First-principles data

Sc₈C₃NSe₃ in R3̄m was studied in DFT-r2SCAN, where its bulk modulus equals 116 GPa. Ba2Ca2Bi2Se in I4/mmm was studied in r2SCAN+rVV10, where its bulk modulus equals 34 GPa. AgAl5 in P-3m1 was studied in DFT-r2SCAN, where its bulk modulus equals 96 GPa. Within DFT-r2SCAN, Ta₆NbW intermetallic in Cmmm is found to have a bulk modulus of 210 GPa. Rb₂Ni₃Se₄ (rubidium nickel selenide) in Fddd was studied in DFT-r2SCAN, where its bulk modulus equals 25 GPa. Sr2SiSe4 in P21/m was studied in r2SCAN+rVV10, where its bulk modulus equals 36 GPa. Within DFT-r2SCAN, CaNiGe (calcium nickel germanide) in P4/nmm is found to have a bulk modulus of 66 GPa. Within DFT-r2SCAN, SrPtGeO6 in P-31c is found to have a bulk modulus of 110 GPa. C₂H₈AgClN₂O₄ in P2₁/c was studied in r2SCAN+rVV10, where its bulk modulus equals 23 GPa. CoB₂O₄ in C2/c was studied in r2SCAN+U, where its bulk modulus equals 195 GPa. Within DFT-r2SCAN, V₂MoSi₆ (vanadium molybdenum silicide) in C222 is found to have a bulk modulus of 197 GPa. Within r2SCAN+U, Ba3CrHf2O9 in C2/m is found to have a bulk modulus of 170 GPa. Within DFT-r2SCAN, Mg₃TeO₆ in R3 is found to have a bulk modulus of 151 GPa. Within r2SCAN+rVV10, MgSiS₃ in P2₁/m is found to have a bulk modulus of 27 GPa. Within r2SCAN+rVV10, SbF₅ in I4/m is found to have a bulk modulus of 32 GPa. Within DFT-r2SCAN, LaIrPtAl2 in P4/nmm is found to have a bulk modulus of 132 GPa. Li2PbTa2O7 in I4/mmm was studied in DFT-r2SCAN, where its bulk modulus equals 120 GPa. Within DFT-r2SCAN, Zr₄RuRh₃ intermetallic in P4/mmm is found to have a bulk modulus of 179 GPa. MgTa₃B₈ (magnesium tantalum boride) in P6/mmm was studied in DFT-r2SCAN, where its bulk modulus equals 250 GPa. Within r2SCAN+rVV10, C₈H₅CuN₂O₂ in P2₁/c is found to have a bulk modulus of 21 GPa. ZnAl₇ intermetallic in Fm3̄m was studied in DFT-r2SCAN, where its bulk modulus equals 92 GPa. Nd₂Si₂O₇ in P2₁/c was studied in DFT-r2SCAN, where its bulk modulus equals 111 GPa. Within r2SCAN+rVV10, Cr₂TiTe₆ (chromium titanium telluride) in C2/m is found to have a bulk modulus of 33 GPa. Within DFT-r2SCAN, CuAl2Se4 in I-42m is found to have a bulk modulus of 44 GPa.